Within r2SCAN+rVV10, a shorted capacitor of polar (Pca21) Hf0.5Zr0.5O2 (001) between RuAl(110) electrodes (4 cation planes thick, ordered alloy, CsCl-type RuAl strained to fit the film, abrupt single-domain model, polarization counted from cubic fluorite, at the interface that the polarization points away from) (remark: not checked against measurements) is found to have a density of atomic contacts across the interface between film-side Zr and electrode-side Ru of 6.3 per nm², a shortest distance from a film zirconium atom to an electrode ruthenium atom of 2.72 Å, an average Zr(film)–Ru(electrode) contact distance of 3.27 Å, a density of atomic contacts across the interface between film-side Hf and electrode-side Ru of 6.3 per nm², a shortest distance from a film hafnium atom to an electrode ruthenium atom of 2.76 Å and an average Hf(film)–Ru(electrode) contact distance of 3.32 Å. Within r2SCAN+rVV10, a shorted capacitor of polar (Pca21) Hf0.5Zr0.5O2 (111) between Ru(0001) electrodes (6 cation planes thick, ordered alloy, hcp Ru strained to fit the film, abrupt single-domain model, polarization counted from cubic fluorite, with 1/4 O added for each outermost cation at its top interface, polarized away from the top interface, at the interface that the polarization points away from) (remark: not checked against measurements) is found to have a density of atomic contacts across the interface between film-side Zr and electrode-side Ru of 11.0 per nm², a shortest distance from a film zirconium atom to an electrode ruthenium atom of 3.19 Å and an average Zr(film)–Ru(electrode) contact distance of 3.40 Å. Within r2SCAN+rVV10, a shorted capacitor of polar (Pca21) ZrO2 (001) between O-ended RuO2(100) electrodes (8 cation planes thick, rutile RuO2 strained to fit the film, abrupt single-domain model, polarization counted from cubic fluorite, polarity named as it started, at the interface that the polarization points away from) (remark: not checked against measurements; the film's middle turned into the tetragonal phase; an electrode reconstructed; the film reconstructed here) is found to have a density of atomic contacts across the interface between film-side Zr and electrode-side Ru of 15.0 per nm², a shortest distance from a film zirconium atom to an electrode ruthenium atom of 2.88 Å and an average Zr(film)–Ru(electrode) contact distance of 3.34 Å.